DFT results

[HSE06 hybrid DFT] ordered K2S0.5Se0.5 (#166): theoretical band gap = 3.06 eV